SbSe2 in #12 (+1% isotropic strain within the (001) plane) was studied in PET-OMAD-S+D3(BJ) (machine-learned potential), where its volume equals 24.5 Å^3/atom. Within SevenNet-l3i5 (machine-learned potential), CaRuO3 in P63/mmc is found to have a softest optical mode frequency at q = 0 (negative if unstable) of -233.7 cm-1. ordered W0.375Mo0.625 in #44 was studied in r2SCAN+SOC, where its average DOS within approximately ±0.2 eV of the Fermi level equals 0.477 states/eV per atom. In experiments on NiO (phase not stated), the band gap is 3.7 eV (from high-temperature measurements, conductivity and photoconductivity). Within N12-SX, NiO in Pm-3m (remark: not the ground state) is found to have a calculated band gap Eg of 0.00 eV. Cd3Hg2ZnTe6 in #8 (-1.5% isotropic strain within the (001) plane) was studied in PET-MAD-S 1.6 (machine-learned potential), where its volume equals 33.5 Å^3/atom. α-CO in #198 (uniaxially strained by -3.6% along [001]) was studied in GAM, where its 50th-percentile optical transition energy equals 10.31 eV. Ba5YO6 in #12 was studied in MACE-MPA-0 (machine-learned potential), where its GH equals 28.15 GPa, its polycrystalline Young's modulus (Hill) equals 72.71 GPa, its Voigt-Reuss-Hill Poisson ratio ν_VRH equals 0.291, its polycrystalline P-wave velocity equals 4.064 km s⁻¹, its polycrystalline shear wave velocity equals 2.205 km s⁻¹ and its Debye temperature derived from elastic moduli equals 266.2 K. Within LDA, SrMg2Co4Si4 in #121 (5 GPa) is found to have an average DOS within approximately ±0.4 eV of the Fermi level of 0.497 states/eV per atom. Within PET-MAD-S 1.6 (machine-learned potential), Hf4BC3 in Pm-3m is found to have a polycrystalline P-wave velocity of 5.771 km s⁻¹, a polycrystalline shear wave velocity of 3.585 km s⁻¹ and a Debye temperature derived from elastic moduli of 502.6 K. Within r2SCAN, Hf2Rh6C in Fm-3m is found to have a softest optical mode frequency at q = 0 (negative if unstable) of 94.93 cm-1. TiVPd4 in C2/m was studied in PBEsol, where its formation energy from the elements equals -0.47 eV per atom. Cd2Ge3O8 in C2/m (+2.4% uniaxial strain along [100]) was studied in PBEsol, where its volume equals 11.5 Å^3/atom. BaVF6 in #166 was studied in revTPSS, where its net magnetization equals 0.12 Bohr magnetons per atom. BaZnIn in P-6m2 was studied in LDA (remark: doubtful: it includes the strain energy of another functional's geometry), where its energy relative to the C2/m phase equals 37.55 meV per atom. Within HSE06, HgGaSe2 in I4/mcm (at 4 GPa) is found to have an average DOS within approximately ±0.2 eV of the Fermi level of 0.337 states/eV per atom. Within PET-OMat-S (machine-learned potential), Ta4VMn5 in #123 is found to have a K0 of 226 GPa. 9R-BaGeO3 in #166 was studied in BLYP, where its me* equals 0.26 m₀. Within PBEsol, Gd6As2P3Te in #12 is found to have a polycrystalline P-wave velocity of 4.469 km s⁻¹, a polycrystalline shear wave velocity of 2.644 km s⁻¹ and a Debye temperature derived from elastic moduli of 301.5 K. Fe2NiRhGe8 in #71 was studied in PBEsol+DMFT, where its largest screened d-shell local moment in the paramagnetic phase equals 0.511 μB, its max. d-shell μ_inst equals 1.698 μB and its QP mass enhancement equals 1.564. Within revTPSS, PdCu2Al3 in #123 (under biaxial strain of +1.6% in the (001) plane, other dimensions fixed) is found to have an average DOS within approximately ±0.2 eV of the Fermi level of 0.256 states/eV per atom. PdPt5 in C2/m (at 7.5 GPa) was studied in PBEsol, where its volume equals 14.5 Å^3/atom. Within vdW-DF, HfZn3AlGa2 in #15 (remark: doubtful: it includes the strain energy of another functional's geometry) is found to have a relative energy taking the C2/m atomic ordering with 67% unlike-species pairs as zero of 0.333 meV per atom. Hf4MoN4 in #87 (with the lattice vectors of Hf4ZrN4) was studied in HSE06, where its average DOS within approximately ±0.2 eV of the Fermi level equals 0.190 states/eV per atom. CdHg3Zn3Te7 in #160 (+1.2% isotropic strain within the (0001) plane) was studied in r2SCAN, where its calculated band gap Eg equals 0.31 eV. Within PBEsol, SrFe2Se6 in P-31m (at 1 GPa) (remark: doubtful: the cells may differ in a second way, such as a distortion that only some of them made, so their differences needn't come from the stated change) is found to have an a-axis lattice constant of 6.633 Å, a unit-cell parameter c of 5.174 Å, a theoretical density of 5.670 g/cm3, an average nearest-neighbor distance ⟨dNN⟩ of 2.457 Å, a shortest Fe–X distance (X in the first shell) of 2.382 Å and a distance from iron to the furthest atom in its first coordination sphere of 2.382 Å. Cd2Zn2SSe3 in P3m1 was studied in r2SCAN, where its C13 equals 40.00 GPa, its C33 equals 113.1 GPa, its C44 equals 16.41 GPa, its Voigt-Reuss-Hill Poisson ratio ν_VRH equals 0.345, its polycrystalline P-wave velocity equals 4.078 km s⁻¹ and its polycrystalline shear wave velocity equals 1.984 km s⁻¹. Within r2SCAN, ordered Si2Se2.5S0.5 in #12 is found to have a formation energy from the elements of -0.15 eV per atom. Within r2SCAN, CsGdSeS in #10 is found to have a formation energy from the elements of -2.05 eV per atom. Within r2SCAN, Sr3Au6Zn3AlGa2 in #22 (-0.5% isotropic strain within the (010) plane) is found to have an a-axis lattice constant of 6.155 Å, a cell parameter along the b axis of 11.41 Å, a unit-cell parameter c of 18.35 Å, a theoretical density of 9.316 g/cm3, an average nearest-neighbor distance ⟨dNN⟩ of 2.746 Å and a shortest Zn–X distance (X in the first shell) of 2.598 Å. Rb2WClI2Br3 in Fmm2 (+1% uniaxial strain along [100], other dimensions held) was studied in vdW-DF3-opt1, where its average DOS within approximately ±0.2 eV of the Fermi level equals 1.217 states/eV per atom. Within GLLB-SC, AlGa3O6 in R3 (+1% biaxial strain in the (0001) plane) is found to have a me* of 0.32 m₀. CdGeI4 in #12 was studied in r2SCAN+rVV10, where its formation energy from the elements equals -0.76 eV per atom.